When a neutral Zr vacancy (V$_\text{Zr}$) (site 1 of 7) in Zr$_{7}$C$_{3}$N$_{4}$ [Cm, no. 8] (42 atoms/cell) is calculated with DFT (PBEsol), the average DOS within approximately ±0.4 eV of the Fermi level is 0.256 states/eV per atom.